Computed values

r²SCAN gives a (001)-oriented surface of tetragonal Ba2ZnO2F2 [I4/mmm] (terminated by F over Ba) a tensile surface stress averaged over directions of 0.8 N/m. r²SCAN predicts that a (013)-oriented surface of orthorhombic Au2Al [Pnma] (terminated by AuAl over Au) has a tensile surface stress averaged over directions of 2.0 N/m. r²SCAN gives a (20-1)-oriented surface of monoclinic Y2Mn2Si2C [C2/m] (terminated by a half layer of C over Y) a tensile surface stress averaged over directions of 0.3 N/m. r²SCAN gives a (100)-oriented surface of orthorhombic Ba3Pd3In [Cmcm] (terminated by Ba3Pd3In over Ba3Pd3In) a tensile surface stress averaged over directions of 0.8 N/m. r²SCAN gives a (101)-oriented surface of tetragonal Sr-122 (SrFe2As2) [I4/mmm] (terminated by As over Fe) a tensile surface stress averaged over directions of 0.1 N/m. r²SCAN predicts that a (111)-oriented surface of cubic TiW [Fd-3m] (terminated by Ti over W) has a tensile surface stress averaged over directions of 2.4 N/m. r²SCAN predicts that a (001)-oriented surface of orthorhombic Sc2Mo3Ge4 [Pnma] (terminated by a half layer of Mo over 2 Ge, Ge, Mo2Ge, 2 Sc, 2 Sc, Mo2Ge, Ge, 2 Ge, 2 Mo and 2 Ge) has a tensile surface stress averaged over directions of 1.7 N/m. r²SCAN predicts that a (112)-oriented surface of D022 titanium trialuminide (terminated by TiAl3 over TiAl3) has a tensile surface stress averaged over directions of 1.5 N/m. r²SCAN predicts that the (301) surface of Bi12NiO20 [I23] (ending in Bi over Bi and 3 O) has a tensile surface stress averaged over directions of -0.1 N/m. r²SCAN gives the (100) surface of Ti2Ni [Fd-3m] (ending in half a plane of Ti over 2 Ni) a tensile surface stress averaged over directions of 2.6 N/m. r²SCAN gives a (111)-oriented surface of orthorhombic Eu2AuGe3 [Fmmm] (terminated by AuGe over 2 Eu) a tensile surface stress averaged over directions of 0.4 N/m. r²SCAN predicts that a (021)-oriented surface of orthorhombic La3Cu [Cmcm] (terminated by La over LaCu) has a tensile surface stress averaged over directions of 0.8 N/m. r²SCAN+U predicts that the (111) surface of TiBO3 [C2/c] (ending in O over TiBO) has a tensile surface stress averaged over directions of 0.8 N/m. r²SCAN gives a (100)-oriented surface of monoclinic TiTa3Nb [C2/m] (terminated by TaNb over TiTa) a tensile surface stress averaged over directions of 1.7 N/m. r²SCAN gives a (100)-oriented surface of tetragonal Hf2PdSb3 [P-4m2] (terminated by a half layer of HfSb2 over HfPdSb) a tensile surface stress averaged over directions of 1.4 N/m. r²SCAN predicts that a (011)-oriented surface of orthorhombic Mo2CoB2 [Immm] (terminated by a half layer of Co over MoB) has a tensile surface stress averaged over directions of 3.5 N/m. r²SCAN gives a (103)-oriented surface of tetragonal Ba3Bi2O7 [I4/mmm] (terminated by a half layer of O over Ba) a tensile surface stress averaged over directions of 0.7 N/m. r²SCAN+U predicts that a (001)-oriented surface of triclinic SnVO(PO4) [P-1] (terminated by SnO over O) has a tensile surface stress averaged over directions of 0.3 N/m. r²SCAN+U predicts that a (001)-oriented surface of triclinic sodium ferrate(IV) (Na4FeO4) [P-1] (terminated by Na over O) has a tensile surface stress averaged over directions of 0.3 N/m. r²SCAN predicts that a (0001)-oriented surface of shandite-type Pd3Tl2S2 (terminated by a half layer of Tl over S) has a tensile surface stress averaged over directions of 0.8 N/m. r²SCAN gives the (01-12) surface of Sc4PdPt2 [R-3m] (ending in half a plane of Pd over 2 Sc) a tensile surface stress averaged over directions of 2.1 N/m. r²SCAN predicts that a (001)-oriented surface of tetragonal HfGeS [P4/nmm] (terminated by S over Hf) has a tensile surface stress averaged over directions of 3.6 N/m. r²SCAN+rVV10 gives a (110)-oriented surface of tetragonal cadmium diarsenide (CdAs2) [I4122] (terminated by a half layer of Cd over 2 As) a tensile surface stress averaged over directions of -0.6 N/m. r²SCAN predicts that a (010)-oriented surface of koutekite (Cu5As2) (terminated by a half layer of Cu over Cu and As) has a tensile surface stress averaged over directions of 0.8 N/m.